volume diffusion of Th in fcc Ir by PBEsol (remark: the same calculation in r2SCAN missed its lab check) => E$_m$ of the Th–vacancy complex on Ir sites 2.65 eV